Simulation summary

Within r²SCAN+rVV10, PbZrO4 in Cmmm is found to have a computed band gap of 1.46 eV. Within DFT-r2SCAN, Rb24Pb7RuF48 in P-1 is found to have a mean atomic volume of 20.1 Å3/atom. Mn2Ni5Ge in P4/mmm, no. 123 was studied in DFT-r2SCAN, where its shear modulus μ equals 81 GPa and its Young's modulus (Y) equals 210 GPa. Al35SiAs18P18 in Pm, no. 6 was studied in r²SCANh, where its heat of formation equals -0.68 eV per atom. Within DFT-r2SCAN, the (001) surface of CsBaFe4As4 in P4/mmm is found to have a surface energy σ of 0.28 J/m^2. Within HSEsol, Mg15HgCd8Te8Se16 in P1, no. 1 is found to have a mean atomic volume of 28.6 Å3/atom. Sc4In2O in I4/mmm, no. 139 was studied in r²SCAN+rVV10, where its mean atomic volume equals 20.2 Å3/atom. Dy3TeSe2 in P-3m1, no. 164 was studied in r²SCAN+rVV10 (remark: 4f moments left out), where its magnetic moment per atom equals 0.00 μ_B/atom. Within DFT-r2SCAN, ScPd7As2 in I4/mmm, no. 139 is found to have a shear modulus μ of 45 GPa and a Young's modulus (Y) of 122 GPa. The (1 1 3) surface plane of Cu2ZnSiTe2Se2 in Fmm2, no. 42 was studied in r²SCAN+rVV10, where its surface energy σ equals 0.55 J/m^2. Within the study of a defect (r²SCAN, against HSE06's band edges), a F_i center in La2Be2GeO7 in P-421m, no. 113 is found to have a formation energy of the defect with the Fermi level at mid-gap, under growth conditions that favour it of 0.83 eV and an energy to form the interstitial from its elemental reservoir at a mid-gap Fermi level of -2.46 eV. Mg7CdAl8O8N8 in P1 was studied in DFT-HSE06, where its heat of formation equals -1.98 eV per atom. SrNb4O6 in P4/mmm, no. 123 was studied in DFT-r2SCAN, where its shear modulus μ equals 119 GPa and its Young's modulus (Y) equals 299 GPa. Zn2Ni3SbO8 in C2/m, no. 12 was studied in DFT-HSE06, where its computed band gap equals 1.23 eV. Zn32Ta15NbO72 in P3, no. 143 was studied in DFT-r2SCAN, where its mean atomic volume equals 10.9 Å3/atom. Within DFT-r2SCAN, Ca3MoO6 in R3, no. 146 is found to have a mean atomic volume of 13.3 Å3/atom.